{"formula": "amorphous oxide with a metal composition of In:Ga:Zn = 2:3:1", "case": "Ga atom (bonded to 5 O; 3.89 Å from the defect) at an O vacancy with one H 5.5 Å away (charge +1; as H on metal; the missing O was bonded to 1 In and 2 Ga; the metals nearest to the vacant site are Ga at 1.8 Å, Ga at 2.1 Å, In at 2.3 Å, Ga at 2.8 Å and Ga at 3.3 Å)", "xc": "HSE06 on r2SCAN geometries", "remark": "such values missed their lab check; a learned potential made the glass", "⁷¹Ga C_Q [MHz]": 21.0}
{"formula": "amorphous indium-gallium oxide (2:1 In:Ga)", "case": "Ga atom (bonded to 4 O; 2.44 Å from the defect) at an O vacancy (charge +2; the missing O was bonded to 2 In and 1 Ga; nearest metals In at 2.0 Å, In at 2.1 Å, Ga at 2.4 Å, In at 2.9 Å and Ga at 3.4 Å)", "xc": "HSE06 on r2SCAN geometries", "remark": "such values missed their lab check; a learned potential made the glass; includes a lasting rearrangement of the glass", "⁷¹Ga C_Q [MHz]": 18.1}
{"formula": "amorphous Ga-Zn oxide (Ga:Zn = 2:1)", "case": "Ga atom (bonded to 4 O at 1.83 to 1.93 Å), defect-free, quenched sample 7", "xc": "HSE06 on r2SCAN geometries", "remark": "such values missed their lab check; a learned potential made the glass; the sign means little, as η is near 1", "⁷¹Ga C_Q [MHz]": 19.5}
{"formula": "amorphous In-Ga-Zn oxide (In:Ga:Zn = 3:2:1)", "case": "Ga atom (bonded to 4 O; 3.32 Å from the defect) at an O vacancy holding one H (charge -1; as H on metal; the missing O was bonded to 2 In, 1 Ga and 1 Zn; nearest metals Zn at 1.8 Å, Ga at 2.0 Å, In at 2.2 Å, In at 2.6 Å and In at 3.3 Å)", "xc": "HSE06 on r2SCAN geometries", "remark": "such values missed their lab check; a learned potential made the glass; it may ionize in a larger cell; metals trap two of the electrons, and in HSE06 such forms are almost never as stable as charge +1; includes a lasting rearrangement of the glass; the sign means little, as η is near 1", "⁷¹Ga C_Q [MHz]": -16.2}
{"formula": "amorphous indium-gallium oxide (1:2 In:Ga)", "case": "Ga atom (bonded to 5 O at 1.83 to 2.00 Å), defect-free, quenched sample 4", "xc": "r2SCAN meta-GGA", "remark": "such values missed their lab check; a learned potential made the glass", "⁷¹Ga C_Q [MHz]": -13.9, "asymmetry ηQ of the quadrupole coupling tensor": 0.62}
{"formula": "amorphous indium-gallium oxide (1:5 In:Ga)", "case": "Ga atom (bonded to 4 O at 1.85 to 1.88 Å) (the higher in coupling of 2 such), defect-free, quenched sample 5", "xc": "r2SCAN meta-GGA", "remark": "such values missed their lab check; a learned potential made the glass", "⁷¹Ga C_Q [MHz]": 12.5, "asymmetry ηQ of the quadrupole coupling tensor": 0.89}
{"formula": "amorphous oxide with a metal composition of In:Ga:Zn = 1:3:6", "case": "Ga atom (neighbours O at 1.82, 1.88, 1.89 and 1.89 Å; nearest metal Ga at 3.02 Å; 2.87 Å from the defect) at interstitial H (charge +1; as a hydroxyl; nearest metals Ga at 2.4 Å, Ga at 2.5 Å, Zn at 2.6 Å, Zn at 2.7 Å and Ga at 2.9 Å)", "xc": "r2SCAN meta-GGA", "remark": "such values missed their lab check; a learned potential made the glass", "⁷¹Ga C_Q [MHz]": 9.7, "asymmetry ηQ of the quadrupole coupling tensor": 0.67}
{"formula": "amorphous gallium-zinc oxide (1:2 Ga:Zn)", "case": "Ga atom (with a share of the trapped electrons; neighbours O at 1.87, 1.91 and 1.98 Å; nearest metal Zn at 2.37 Å; 2.91 Å from the defect) at interstitial H (charge -1; as a hydroxyl; nearest metals Zn at 2.3 Å, Zn at 2.4 Å, Zn at 2.4 Å, Zn at 2.7 Å and Ga at 2.9 Å)", "xc": "HSE06 on r2SCAN geometries", "remark": "such values missed their lab check; a learned potential made the glass; it may ionize in a larger cell; metals trap two of the electrons, and in HSE06 such forms are almost never as stable as charge +1; includes a lasting rearrangement of the glass", "⁷¹Ga C_Q [MHz]": 17.0, "asymmetry ηQ of the quadrupole coupling tensor": 0.78}
{"formula": "amorphous oxide with a metal composition of In:Ga:Zn = 2:1:2", "case": "Ga atom (bonded to 4 O; 3.36 Å from the defect) at an O vacancy with one H 2.2 Å away (charge -1; as H on metal; the missing O was bonded to 3 In and 1 Ga; the metals nearest to the vacant site are Ga at 1.6 Å, In at 2.2 Å, In at 2.5 Å, In at 2.5 Å and Ga at 3.4 Å)", "xc": "HSE06 on r2SCAN geometries", "remark": "such values missed their lab check; a learned potential made the glass; it may ionize in a larger cell; metals trap two of the electrons, and in HSE06 such forms are almost never as stable as charge +1", "⁷¹Ga C_Q [MHz]": 16.2}
{"formula": "amorphous oxide with a metal composition of In:Ga:Zn = 1:4:1", "case": "Ga atom (bonded to 4 O; 3.00 Å from the defect) at an O vacancy (charge 0; the missing O was bonded to 2 Ga and 1 Zn; nearest metals Ga at 1.5 Å, Ga at 1.6 Å, Zn at 2.7 Å, Ga at 3.0 Å and Ga at 3.5 Å)", "xc": "LAK on r2SCAN geometries", "remark": "such values missed their lab check; a learned potential made the glass", "⁷¹Ga C_Q [MHz]": -12.7}
{"formula": "amorphous oxide with a metal composition of In:Ga:Zn = 3:1:1", "case": "Ga atom (bonded to 4 O; 3.75 Å from the defect) at an O vacancy (charge +2; the missing O was bonded to 3 In and 1 Zn; nearest metals Zn at 2.1 Å, In at 2.3 Å, In at 2.4 Å, In at 2.6 Å and Ga at 3.8 Å)", "xc": "LAK on r2SCAN geometries", "remark": "such values missed their lab check; a learned potential made the glass", "⁷¹Ga C_Q [MHz]": 30.9}
{"formula": "amorphous gallium-zinc oxide (5:1 Ga:Zn)", "case": "Ga atom (bonded to 5 O; 3.84 Å from the defect) at an O vacancy holding one H (charge +1; as H on metal; the missing O was bonded to 3 Ga; nearest metals Ga at 1.7 Å, Ga at 1.8 Å, Ga at 2.6 Å, Ga at 3.3 Å and Ga at 3.4 Å)", "xc": "HSE06 on r2SCAN geometries", "remark": "such values missed their lab check; a learned potential made the glass; includes a lasting rearrangement of the glass", "⁷¹Ga C_Q [MHz]": 6.6}
{"formula": "amorphous oxide with a metal composition of In:Ga:Zn = 1:2:1", "case": "Ga atom (bonded to 4 O; 3.18 Å from the defect) at an O vacancy (charge 0; the missing O was bonded to 2 Ga and 2 Zn; nearest metals Ga at 1.3 Å, Zn at 1.8 Å, Zn at 2.0 Å, Ga at 2.4 Å and Ga at 3.2 Å)", "xc": "r2SCAN meta-GGA", "remark": "such values missed their lab check; a learned potential made the glass; includes a lasting rearrangement of the glass", "⁷¹Ga C_Q [MHz]": 11.1, "asymmetry ηQ of the quadrupole coupling tensor": 0.15}
{"formula": "amorphous gallium-zinc oxide (1:1 Ga:Zn)", "case": "Ga atom (bonded to 4 O; to 5 O without the defect; 1.95 Å from the defect) at an O vacancy (charge +2; the missing O was bonded to 2 Ga and 1 Zn; nearest metals Ga at 1.9 Å, Zn at 2.0 Å, Ga at 2.7 Å, Ga at 3.3 Å and Zn at 3.4 Å)", "xc": "HSE06 on r2SCAN geometries", "remark": "such values missed their lab check; a learned potential made the glass", "⁷¹Ga C_Q [MHz]": -23.0}
{"formula": "amorphous Ga2O3", "case": "Ga atom (bonded to 4 O; 3.54 Å from the defect) at interstitial H (charge +1; as a hydroxyl; nearest metals Ga at 2.4 Å, Ga at 2.4 Å, Ga at 2.8 Å, Ga at 3.0 Å and Ga at 3.3 Å)", "xc": "HSE06 on r2SCAN geometries", "remark": "such values missed their lab check; a learned potential made the glass", "⁷¹Ga C_Q [MHz]": -14.3}
{"formula": "amorphous InGaZnO4", "case": "Ga atom (bonded to 4 O; 3.54 Å from the defect) at an O vacancy (charge +2; the missing O was bonded to 1 In, 1 Ga and 2 Zn; nearest metals Zn at 2.2 Å, Zn at 2.4 Å, Ga at 2.5 Å, In at 2.6 Å and Ga at 3.5 Å)", "xc": "r2SCAN meta-GGA", "remark": "such values missed their lab check; a learned potential made the glass", "⁷¹Ga C_Q [MHz]": -6.2, "asymmetry ηQ of the quadrupole coupling tensor": 0.56}
{"formula": "amorphous oxide with a metal composition of In:Ga:Zn = 10:1:1", "case": "Ga atom (bonded to 4 O; to 5 O without the defect; 2.19 Å from the defect) at an O vacancy with one H 3.3 Å away (charge -1; as H on metal; the missing O was bonded to 2 Ga and 1 Zn; the metals nearest to the vacant site are Ga at 1.6 Å, In at 2.0 Å, Ga at 2.2 Å, Zn at 3.3 Å and In at 3.7 Å)", "xc": "HSE06 on r2SCAN geometries", "remark": "such values missed their lab check; a learned potential made the glass; it may ionize in a larger cell; metals trap two of the electrons, and in HSE06 such forms are almost never as stable as charge +1; includes a lasting rearrangement of the glass", "⁷¹Ga C_Q [MHz]": -28.1}
{"formula": "amorphous In-Ga-Zn oxide (In:Ga:Zn = 4:1:1)", "case": "Ga atom (bonded to 4 O; 3.92 Å from the defect) at interstitial H (charge -1; as H on metal; nearest metals Zn at 1.8 Å, In at 1.8 Å, Zn at 3.2 Å, Ga at 3.4 Å and Ga at 3.7 Å)", "xc": "r2SCAN meta-GGA", "remark": "such values missed their lab check; a learned potential made the glass; usually not the lowest form at this charge; includes a lasting rearrangement of the glass", "⁷¹Ga C_Q [MHz]": 22.3, "asymmetry ηQ of the quadrupole coupling tensor": 0.44}
{"formula": "amorphous indium-gallium oxide (1:1 In:Ga)", "case": "Ga atom (bonded to 4 O; 3.76 Å from the defect) at an O vacancy (charge 0; the missing O was bonded to 3 In and 1 Ga; nearest metals Ga at 1.5 Å, In at 2.0 Å, In at 2.4 Å, In at 2.5 Å and Ga at 3.5 Å)", "xc": "r2SCAN meta-GGA", "remark": "such values missed their lab check; a learned potential made the glass", "⁷¹Ga C_Q [MHz]": 25.0, "asymmetry ηQ of the quadrupole coupling tensor": 0.38}
{"formula": "amorphous oxide with a metal composition of In:Ga:Zn = 2:1:3", "case": "Ga atom (bonded to 4 O at 1.81 to 1.84 Å), defect-free, quenched sample 3", "xc": "HSE06 on r2SCAN geometries", "remark": "such values missed their lab check; a learned potential made the glass", "⁷¹Ga C_Q [MHz]": 9.7}
{"formula": "amorphous oxide with a metal composition of In:Ga:Zn = 3:1:2", "case": "Ga atom (bonded to 5 O; 3.23 Å from the defect) at an O vacancy with one H 3.6 Å away (charge -1; as H on metal; the missing O was bonded to 3 In and 1 Ga; the metals nearest to the vacant site are Zn at 1.5 Å, Ga at 1.6 Å, In at 2.5 Å, Zn at 2.8 Å and Zn at 3.5 Å)", "xc": "r2SCAN meta-GGA", "remark": "such values missed their lab check; a learned potential made the glass; it may ionize in a larger cell; metals trap two of the electrons, and in HSE06 such forms are almost never as stable as charge +1", "⁷¹Ga C_Q [MHz]": 25.6, "asymmetry ηQ of the quadrupole coupling tensor": 0.36}
{"formula": "amorphous oxide with a metal composition of In:Ga:Zn = 5:1:3", "case": "Ga atom (bonded to 4 O; 3.00 Å from the defect) at an O vacancy holding one H (charge -1; as H on metal; the missing O was bonded to 4 In; nearest metals In at 1.7 Å, In at 1.8 Å, In at 2.2 Å, In at 2.4 Å and Zn at 3.2 Å)", "xc": "LAK on r2SCAN geometries", "remark": "such values missed their lab check; a learned potential made the glass; it may ionize in a larger cell; metals trap two of the electrons, and in HSE06 such forms are almost never as stable as charge +1; the sign means little, as η is near 1", "⁷¹Ga C_Q [MHz]": -11.1}
{"formula": "amorphous In-Ga-Zn oxide (In:Ga:Zn = 1:3:2)", "case": "Ga atom (neighbours O at 1.86, 1.87 and 1.89 Å; H at 1.60 Å; nearest metal Zn at 2.92 Å; 1.6 Å from the defect) at an O vacancy holding one H (charge -1; as H on metal; the missing O was bonded to 2 Ga and 2 Zn; nearest metals Ga at 1.8 Å, Zn at 2.2 Å, Ga at 2.4 Å, Zn at 3.3 Å and Ga at 3.6 Å)", "xc": "LAK on r2SCAN geometries", "remark": "such values missed their lab check; a learned potential made the glass; metals trap two of the electrons, and in HSE06 such forms are almost never as stable as charge +1", "⁷¹Ga C_Q [MHz]": 14.5, "asymmetry ηQ of the quadrupole coupling tensor": 0.57}